Computed values

Compound; Space group; Functional; Phonon free energy F_ph(50 K) [meV atom⁻¹]; Phonon free energy F_ph(100 K) [meV atom⁻¹]; Phonon free energy F_ph(200 K) [meV atom⁻¹]; Phonon free energy F_ph(298 K) [meV atom⁻¹]; Phonon free energy F_ph(600 K) [meV atom⁻¹]; Phonon free energy F_ph(1000 K) [meV atom⁻¹]
CoSc2O4; Fd-3m; r²SCAN+U; 66; 65; 58; 44; -36; -197